Computed values

DFT (r2SCAN) gives an O atom (bonded to 2 In and 1 Zn at 1.96 to 2.13 Å) in amorphous InGaZnO4 (cooled at 270 K/ps) (defect-free, quenched sample 6) (remark: such values missed their lab check; a learned potential made the glass) a ¹⁷O C_Q of 5.64 MHz and an EFG asymmetry parameter η of 0.87.